Computed values

Q: What does rVV10 give for monoclinic SnTiTe6 [Pm, No. 6]?
A: The mean distance from the Sn site to its 8 nearest neighbours is 3.319 Å.